Computed values

We ran DD-RSH-CAM on B_i in indium phosphide (remark: a lower state may be missing; this method missed its lab check) and found that its most positive stable charge is 3 e and its lowest stable charge state is 0.00 e. When Ru_Ge in orthorhombic germanium selenide is calculated with DD-RSH-CAM (remark: a further charge may be stable), the most positive stable charge is 0.00 e.